Simulation summary

According to DFT-PBEsol, LuRu₂P₂ in I4/mmm, No. 139 has a ρ$_{calc}$ of 9.787 g/cm3, an average nearest-neighbour interatomic distance of 2.456 Å, an a of 3.996 Å, a length of lattice vector c of 9.332 Å and an average Lu-site bond length (16 nearest neighbors) of 3.060 Å.

At the DFT-r2SCAN level, AlCuNb in P6$_{3}$/mmc shows a ρ$_{calc}$ of 6.771 g/cm3, an average nearest-neighbour interatomic distance of 2.562 Å, an a of 4.199 Å, a length of lattice vector c of 5.892 Å and an average Nb-site bond length (14 nearest neighbors) of 2.852 Å.